ωB97M-V//r²SCAN+rVV10 predicts that the etch step (*O)SiF3 + H2O(g) → *OH + SiF3(OH)(g) (H2O breaking the last Si-O back bond; once the site has reacted with 1 HF) on amorphous SiO$_{2}$ (4.1 OH/nm²) (at a site where one Si atom starts bonded to F at 1.56, F at 1.57, F at 1.57, O at 1.59 Å, 1.45 nm² cell) (remark: r2SCAN+rVV10 missed its lab check on barriers; a higher saddle may lie on the way; one patch of a glass that a learned potential made; one site of one small amorphous model; the surface is metastable, as it has a lower form) has an activation energy from the adsorbed state of 1.32 eV, a transition-state energy relative to the separated reactants of 0.57 eV and an E$_{a}$,rev (from the adsorbed products) of 1.15 eV.

HSE06-D3(BJ)//r²SCAN+rVV10 predicts that the etch step (*Si)3SiCl + HCl(g) → (*Si)2SiCl2 + *SiH (HCl breaking the Si-Si back bond) on Si(111), with one Cl on each top Si atom (1.15 nm² cell) (remark: r2SCAN+rVV10 missed its lab check on barriers; other bonds change too) has an activation energy from the adsorbed state of 3.01 eV, a transition-state energy relative to the separated reactants of 2.85 eV, a barrier height for the reverse reaction of 1.73 eV and an overall activation barrier (maximum energy increase from any state to a subsequent one) of 3.01 eV.